Calculated properties

At the r²SCAN level, intermetallic Sc₃AuZn₂ [P-3m1] shows a N(EF) including spin-orbit coupling of 0.62 per eV per atom.

At the r²SCAN level, CaCu6Sb2 [P4/mmm] shows a N(EF) including spin-orbit coupling of 0.31 per eV per atom.

According to r²SCAN, intermetallic Nb₁₄IrGa [Cmmm] has a N(EF) including spin-orbit coupling of 0.82 per eV per atom.

At the r²SCAN+rVV10 level, AgTi3Te6 [R-3] shows a N(EF) including spin-orbit coupling of 0.49 per eV per atom.

According to r²SCAN, titanium tungsten boride (TiWB) [Fmmm] has a N(EF) including spin-orbit coupling of 0.61 per eV per atom and an atomization energy per atom with SOC of 6.67 eV per atom.

At the r²SCAN level, intermetallic Ti₂Pt₃Zn₂ [R-3m] shows a N(EF) including spin-orbit coupling of 0.49 per eV per atom and an atomization energy per atom with SOC of 4.71 eV per atom.

At the r²SCAN level, BaCa5Au6 [P2/m] shows a N(EF) including spin-orbit coupling of 0.60 per eV per atom.

At the r²SCAN level, intermetallic TiIr [Amm2] shows a N(EF) including spin-orbit coupling of 0.83 per eV per atom and an atomization energy per atom with SOC of 6.44 eV per atom.

According to r²SCAN, intermetallic NbPt₁₂Ga₃ [P4/mmm] has a N(EF) including spin-orbit coupling of 0.46 per eV per atom.

According to r²SCAN, intermetallic ScMnPt₂ [I4/mmm] has a N(EF) including spin-orbit coupling of 0.34 per eV per atom and an atomization energy per atom with SOC of 5.37 eV per atom.

According to r²SCAN+U, bismuth cobalt oxide (Bi₄Co₆O₁₉) [R3] has a N(EF) including spin-orbit coupling of 0.20 per eV per atom.

At the r²SCAN level, Ru5Pt4 [I4/mmm] shows a N(EF) including spin-orbit coupling of 0.85 per eV per atom and an atomization energy per atom with SOC of 5.69 eV per atom.

According to r²SCAN, intermetallic Sc₂HfPd₃ [Cmmm] has a N(EF) including spin-orbit coupling of 0.72 per eV per atom.

According to r²SCAN, intermetallic PtAu₈Zn₂ [C2/m] has a N(EF) including spin-orbit coupling of 0.32 per eV per atom.

At the r²SCAN level, V2NiPt6 [Fmmm] shows a N(EF) including spin-orbit coupling of 0.66 per eV per atom and an atomization energy per atom with SOC of 5.42 eV per atom.

At the r²SCAN level, intermetallic La₆Ir₃Ga [P2₁/m] shows a N(EF) including spin-orbit coupling of 0.61 per eV per atom.

According to r²SCAN, CuHfZrS4 [Imma] has a N(EF) including spin-orbit coupling of 0.38 per eV per atom and an atomization energy per atom with SOC of 5.42 eV per atom.

According to r²SCAN+rVV10, thallium silver telluride (TlAgTe₂) [P4/nmm] has a N(EF) including spin-orbit coupling of 0.42 per eV per atom.

According to r²SCAN, V6IrGa [Amm2] has a N(EF) including spin-orbit coupling of 0.37 per eV per atom.

According to r²SCAN, intermetallic Y₃Ir [Cmcm] has a N(EF) including spin-orbit coupling of 0.94 per eV per atom and an atomization energy per atom with SOC of 5.21 eV per atom.

According to r²SCAN, Zr5Co2Au2 [Cmce] has a N(EF) including spin-orbit coupling of 0.86 per eV per atom.

According to r²SCAN, intermetallic La₂Ir [Pnma] has a N(EF) including spin-orbit coupling of 0.82 per eV per atom and an atomization energy per atom with SOC of 5.36 eV per atom.

According to r²SCAN+U, radium nickel tantalum oxide (Ra₂NiTaO₆) [Fm-3m] has a N(EF) including spin-orbit coupling of 0.37 per eV per atom.

At the r²SCAN+rVV10 level, tin antimonide (Sn₄Sb₃) [R-3m] shows a N(EF) including spin-orbit coupling of 0.31 per eV per atom.

At the r²SCAN level, barium ytterbium iridium oxide (Ba₂YbIrO₆) [Fm-3m] shows a N(EF) including spin-orbit coupling of 0.30 per eV per atom.

According to r²SCAN, intermetallic MgAu₄ [I4/m] has a N(EF) including spin-orbit coupling of 0.28 per eV per atom.

At the r²SCAN level, intermetallic VW₄Cr₅ [P4/mmm] shows a N(EF) including spin-orbit coupling of 0.34 per eV per atom and an atomization energy per atom with SOC of 5.14 eV per atom.

According to r²SCAN, intermetallic HfWZn₄ [F-43m] has a N(EF) including spin-orbit coupling of 0.43 per eV per atom and an atomization energy per atom with SOC of 3.37 eV per atom.

At the r²SCAN level, yttrium manganese tin germanide (YMn₆Sn₄Ge₂) [P6/mmm] shows a N(EF) including spin-orbit coupling of 0.52 per eV per atom.

According to r²SCAN+rVV10, SnNbTe2 [P-6m2] has a N(EF) including spin-orbit coupling of 0.52 per eV per atom.

According to r²SCAN, Ca2Cu2Sn [C2/c] has a N(EF) including spin-orbit coupling of 0.25 per eV per atom.

At the r²SCAN level, BaZn₂SbAs [P4/nmm] shows a N(EF) including spin-orbit coupling of 0.23 per eV per atom.